First-principles data

[r2SCAN+rVV10] (2×2)-O/Ru(0001) (0.25 ML, hcp hollow), surface Ru atom (bonded to 9 Ru, and to Cl of the adsorbate; 1.2 Å below the adsorbate-free surface's top heavy atom) beside intact adsorbed SiMe2Cl2, at a coverage of 0.99/nm² (remark: at best metastable, as a reacted form is lower): shortest bond length Ru-Ru = 2.58 Å, longest bond length Ru-Ru = 2.72 Å, bond length Ru-Cl (to the adsorbate) = 2.56 Å